First-principles data

DFT (PBEsol) predicts that SnSi5Ge5C (Pm) (uniaxial strain ε = +2% along [100]) has a N(E) within ~0.4 eV of E_F of 0.124 states/eV per atom, an energy relative to the unstrained structure of 2.709 meV/atom and a tension-positive uniaxial stress of 2.159 GPa.